Task: estimate the rev-vdW-DF2 result for Ni2SSe2 (space group R-3m) (at 6 GPa).
Answer: theoretical band gap Eg 0.0 eV